Calculated properties

the gas-phase reaction CH3CHO → CH3 + HCO was studied in optB88-vdW//PBE0-D3(BJ), where its 298 K enthalpy of reaction equals 340.8 kJ/mol. Within ωB97M-V//ωB97X-D3(BJ), the gas-phase silylation AlH(CH3)2 + SiH2Cl2 → AlH(SiHCl2)(CH3) + CH4 (remark: not checked against measurements) is found to have a H(products) − H(reactants) at 298 K of 1.7 kJ/mol, a ΔrG(100 °C, 1 bar) of 4.4 kJ/mol, a ΔrG(200 °C, 1 bar) of 5.8 kJ/mol, a ΔrG(300 °C, 1 bar) of 7.4 kJ/mol and a ΔrG(400 °C, 1 bar) of 9.1 kJ/mol. Within r2SCAN-D4//PBE0-D3(BJ), the gas-phase reaction Al(CH3CH(CH3)O)(N(CH3)2)2 → Al(N(CH3)2)2(CH3CHO) + CH3 (remark: not checked against measurements) is found to have a 298 K enthalpy of reaction of 319.3 kJ/mol. Within CCSD(T)//PBE0-D3(BJ), the gas-phase reaction Al(CH3CH2CH2CH2)(CH3)2 → Al(CH3CH2CH2CH2)(CH3) + CH3 (remark: not checked against measurements) is found to have a 298 K enthalpy of reaction of 345.8 kJ/mol. Within ωB97M-V//ωB97X-D3(BJ), the gas-phase ligand exchange Ru(EtCp)(dmpd) + Al(CH3)3 → Ru(EtCp)(CH3) + Al(dmpd)(CH3)2 (dmpd: 2,4-dimethylpentadienyl) (remark: not checked against measurements) is found to have a H(products) − H(reactants) at 298 K of 260.0 kJ/mol, a ΔrG(100 °C, 1 bar) of 243.9 kJ/mol, a ΔrG(200 °C, 1 bar) of 239.0 kJ/mol, a ΔrG(300 °C, 1 bar) of 233.8 kJ/mol and a ΔrG(400 °C, 1 bar) of 228.5 kJ/mol. the gas-phase reaction AlCl2(OtBu) → AlCl2(OH) + Me2C=CH2 was studied in ωB97M(2)//PBE0-D3(BJ) (remark: not checked against measurements), where its molar enthalpy of reaction, Δ_rH_m, at 298 K equals 63.6 kJ/mol. Within ωB97M(2)//PBE0-D3(BJ), the gas-phase reaction In(NiPr2)3 → InH(NiPr2)2 + iPrN=CMe2 (remark: not checked against measurements) is found to have a molar enthalpy of reaction, Δ_rH_m, at 298 K of 66.5 kJ/mol. Within ωB97M(2)//PBE0-D3(BJ), the gas-phase reaction PH2(OEt) → PH2(OH) + C2H4 (remark: not checked against measurements) is found to have a molar enthalpy of reaction, Δ_rH_m, at 298 K of 74.4 kJ/mol. the gas-phase reaction AlBr2Cl → AlBr2 + Cl was studied in r2SCAN+rVV10//PBE0-D3(BJ) (remark: not checked against measurements), where its 298 K enthalpy of reaction equals 467.2 kJ/mol. Within CCSD(T)//PBE0-D3(BJ), the gas-phase reaction CH3C(CH3)NH → CH3CNH + CH3 is found to have a 298 K enthalpy of reaction of 368.7 kJ/mol. the gas-phase reaction BH2Br → BH + HBr was studied in RPBE//PBE0-D3(BJ) (remark: not checked against measurements), where its 298 K enthalpy of reaction equals 426.8 kJ/mol. Within CCSD(T)//ωB97X-D3(BJ), the gas-phase oxidative addition of HI to Mo(CO)5 to form MoHI(CO)5 (remark: the same calculation in ωB97M-V missed its lab check on transition metals' reaction enthalpies) is found to have a H(products) − H(reactants) at 298 K of -115.2 kJ/mol. Within r2SCAN-D4//ωB97X-D3(BJ), the gas-phase reaction RuO4 + SiF(OH)(OSiH3)2 → RuO3(OSiF(OSiH3)2)(OH) (second reactant: a molecular model of a silanol beside a fluoride; surface modeled: silica) (remark: not checked against measurements; a species has a lower, rearranged form) is found to have a H(products) − H(reactants) at 298 K of 86.5 kJ/mol. the gas-phase reaction Si(CH3)3(N(CH3)2) + Si(OH)(NH2)3 → Si(CH3)3(OSi(NH2)3) + HN(CH3)2 (second reactant: a molecular model of a silanol on nitride; surface modeled: silicon nitride) was studied in ωB97M-V//ωB97X-D3(BJ) (remark: not checked against measurements), where its H(products) − H(reactants) at 298 K equals -69.2 kJ/mol, its ΔrG(100 °C, 1 bar) equals -64.2 kJ/mol, its ΔrG(200 °C, 1 bar) equals -62.2 kJ/mol, its ΔrG(300 °C, 1 bar) equals -60.0 kJ/mol and its ΔrG(400 °C, 1 bar) equals -57.7 kJ/mol. the gas-phase insertion TiCpCl3 + SiCl2 → Ti(SiCl3)CpCl2 was studied in r2SCAN-D4//ωB97X-D3(BJ) (remark: the same calculation in ωB97M-V missed its lab check on transition metals' reaction enthalpies), where its H(products) − H(reactants) at 298 K equals -118.2 kJ/mol. the gas-phase reaction between SiHCl3 and SiCl3 yielding SiHCl2 and SiCl4 by abstraction was studied in PW6B95-D3(BJ)//ωB97X-D3(BJ), where its H(products) − H(reactants) at 298 K equals 6.5 kJ/mol. Within ωB97M(2)//PBE0-D3(BJ), the gas-phase reaction CH3F → CH3 + F (remark: not checked against measurements) is found to have a 298 K enthalpy of reaction of 459.5 kJ/mol. the gas-phase reaction Si(iPr)(NMe2)3 → SiH(NMe2)3 + propene was studied in ωB97M(2)//PBE0-D3(BJ) (remark: not checked against measurements), where its molar enthalpy of reaction, Δ_rH_m, at 298 K equals 114.3 kJ/mol. Within ωB97M-V//ωB97X-D3(BJ), the gas-phase formation of TaHCl4 and SiHCl3 from TaCl5 and SiH2Cl2 via ligand exchange (remark: not checked against measurements) is found to have a H(products) − H(reactants) at 298 K of 21.5 kJ/mol, a ΔrG(100 °C, 1 bar) of 17.7 kJ/mol, a ΔrG(200 °C, 1 bar) of 16.4 kJ/mol, a ΔrG(300 °C, 1 bar) of 15.1 kJ/mol and a ΔrG(400 °C, 1 bar) of 13.8 kJ/mol. Within r2SCAN-D4//PBE0-D3(BJ), the gas-phase reaction Si(OMe)3(OiPr) → Si(OH)(OMe)3 + propene (remark: not checked against measurements) is found to have a molar enthalpy of reaction, Δ_rH_m, at 298 K of 65.9 kJ/mol. Within PW6B95-D3(BJ)//ωB97X-D3(BJ), the gas-phase formation of Al(C2H5)2Cl and SiH2ClCH2CH3 from Al(C2H5)3 and SiH2Cl2 via ligand exchange (remark: not checked against measurements) is found to have a H(products) − H(reactants) at 298 K of -95.9 kJ/mol. Within ωB97M-V//PBE0-D3(BJ), the gas-phase reaction SeH(NEtMe) → SeH2 + MeN=CHMe (remark: not checked against measurements) is found to have a molar enthalpy of reaction, Δ_rH_m, at 298 K of 1.3 kJ/mol, a reaction Gibbs free energy at 298 K and 1 bar of -46 kJ/mol, a reaction Gibbs free energy at 500 K and 1 bar of -79 kJ/mol and a reaction Gibbs free energy at 700 K and 1 bar of -110 kJ/mol. Within r2SCAN-D4//ωB97X-D3(BJ), the homogeneous gas reaction of MoO3 with CO yielding MoO2 and CO2 by transfer of an oxygen atom (remark: the same calculation in ωB97M-V missed its lab check on transition metals' reaction enthalpies) is found to have a H(products) − H(reactants) at 298 K of 20.3 kJ/mol. the gas-phase reaction CF3CHCHC(CF3)O → CF3CHCHCO + CF3 was studied in r2SCAN-D4//PBE0-D3(BJ) (remark: not checked against measurements), where its 298 K enthalpy of reaction equals 284.8 kJ/mol. Within r2SCAN-D4//PBE0-D3(BJ), the gas-phase reaction Mn(iPr-amd)2 + HF → MnF(iPr-amd) + HiPr-amd (iPr-amd: N,N'-diisopropylacetamidinato) (remark: not checked against measurements) is found to have a molar enthalpy of reaction, Δ_rH_m, at 298 K of -5.4 kJ/mol. Within ωB97M-V//ωB97X-D3(BJ), the gas-phase reaction Mo(MeCp)(CO)2(NO) + C6H5OH → Mo(OC6H5)(CO)2(NO) + MeCpH (second reactant: a molecular model of a phenolic hydroxyl; surface modeled: an oxidised carbon mask, or a resist; MeCpH: 1-methylcyclopentadiene) (remark: not checked against measurements; the new group bends back onto the metal, which a surface may not allow) is found to have a H(products) − H(reactants) at 298 K of 145.0 kJ/mol, a ΔrG(100 °C, 1 bar) of 141.6 kJ/mol, a ΔrG(200 °C, 1 bar) of 141.2 kJ/mol, a ΔrG(300 °C, 1 bar) of 140.8 kJ/mol and a ΔrG(400 °C, 1 bar) of 140.6 kJ/mol. the gas-phase reaction Hf(N(CH3)2)4 + cyclo[CH2SiH2CH2SiH2] → Hf(CH2SiH2CH2SiH2N(CH3)2)(N(CH3)2)3 (second reactant: a molecular model of a carbosilane ring of two Si; surface modeled: a low-k organosilicate) was studied in PW6B95-D3(BJ)//ωB97X-D3(BJ) (remark: not checked against measurements; the new group bends back onto the metal, which a surface may not allow), where its H(products) − H(reactants) at 298 K equals -80.3 kJ/mol. the gas-phase reaction AsH2(tBu) + NH3 → AsH2(NH2) + isobutane was studied in r2SCAN-D4//PBE0-D3(BJ) (remark: not checked against measurements), where its molar enthalpy of reaction, Δ_rH_m, at 298 K equals 14.7 kJ/mol. the gas-phase oxidative addition of Si2H6 to IrCl(CO)3 to form Ir(SiH3)2Cl(CO)3 was studied in PW6B95-D3(BJ)//ωB97X-D3(BJ) (remark: the same calculation in ωB97M-V missed its lab check on transition metals' reaction enthalpies), where its H(products) − H(reactants) at 298 K equals -85.6 kJ/mol. the gas-phase reaction TiI3 → TiI2 + I was studied in ωB97M(2)//PBE0-D3(BJ) (remark: not checked against measurements), where its 298 K enthalpy of reaction equals 285.0 kJ/mol. the gas-phase reaction CH3CCCCH → CH2CCCCH + H was studied in r2SCAN+rVV10//PBE0-D3(BJ), where its 298 K enthalpy of reaction equals 332.8 kJ/mol. the gas-phase reaction AlClF2 → AlF2 + Cl was studied in CCSD(T)//PBE0-D3(BJ) (remark: not checked against measurements), where its 298 K enthalpy of reaction equals 482.5 kJ/mol.